r²SCAN+rVV10 gives the reaction Et2S → C4H9S* + H* (by C-H scission; Et2S = diethyl sulfide) on clean Mo(110) (A = 1.12 nm² per cell) a QTAIM charge of the reacting Mo atom at the transition state of 0.22 e, a QTAIM charge of the reacting C atom at the transition state of -0.26 e and a QTAIM charge of the reacting H atom at the transition state of -0.12 e.
r²SCAN ΔSCF on r²SCAN+rVV10 geometries gives a Hf atom (bonded to 4 F, and to 3 O of the surface) of intact adsorbed HfF4 on amorphous Al2O3 bearing 7.2 OH groups per square nanometer (at a coverage of 0.90/nm²) (remark: not checked against measurements; one small patch, and a learned potential made the glass; the surface is metastable, as it has a lower form; a bond of the surface opens; less sure for a transition metal in a compound) a shift in Hf 4f7/2 core ionisation energy relative to hafnium attached to 4 F in HfF4 gas of -3.12 eV, an initial-state term of ΔEB(Hf 4f7/2) relative to Hf attached to 4 F in HfF4 gas of -1.62 eV and a final-state contribution to the Hf 4f7/2 core-level shift relative to Hf bonded to 4 F in gas-phase HfF4 of -1.50 eV.